Simulation summary

MgPd4Pt [Cmmm]; r2SCAN; imaginary part of the interband dielectric function at 3 eV 11; imaginary part of the interband dielectric function at 5 eV 4.9
Sb5O6(PO4) [P212121, #19]; r2SCAN with spin–orbit coupling; valence-band spin-splitting energy 9 meV; valence-band spin-splitting coefficient α 0.08 eV Å; CB spin splitting 83 meV; linear spin-splitting coefficient of the conduction band 0.57 eV Å
Ti2FeAl [P4/mmm, #123]; r2SCAN; λ_dip (reflectance) 700 nm; R at the reflectance dip 51 %
MgSc6S8 [Fm-3m]; r2SCAN; imaginary part of the interband dielectric function at 0.5 eV 1.3; imaginary part of the interband dielectric function at 0.75 eV 0.82; imaginary part of the interband dielectric function at 1 eV 1.9; imaginary part of the interband dielectric function at 1.25 eV 4.6; imaginary part of the interband dielectric function at 1.5 eV 3.1; imaginary part of the interband dielectric function at 2 eV 0.89